When a nickel interstitial defect in alpha-GeSe is calculated with r²SCAN+rVV10, the QTAIM charge of the Ni atom with the defect in the +1 charge state is 0.10 e and the QTAIM charge of the Ni atom with the defect in the 0 charge state is -0.01 e.

We ran DFT (PBEsol) on BaMg4Si3 (P4/mmm) (r2SCAN structure) and found that its Fermi velocity averaged over the Fermi surface is 4.54 ×10⁵ m/s.

We ran rev-vdW-DF2//r²SCAN+rVV10 on acetylacetone (enol) adsorbed on bare Si(100), with buckled dimers (p(2×2)) (coverage 0.85 per nm², reacted: split into C5H7O (on Si) and OH (on Si), 1 C-O bond opened) (remark: the same calculation in r2SCAN+rVV10 missed its lab check; other products may be lower) and found that its reactive adsorption energy from the gas (negative if exothermic) is -3.20 eV.

When MoOF adsorbed on Mo(111) is calculated with rev-vdW-DF2 (remark: this method missed its lab check), the E_ads (negative if bound) is -6.59 eV and the formation energy referenced to solid Mo and gas-phase HF, H2O and H2 is -3.05 eV.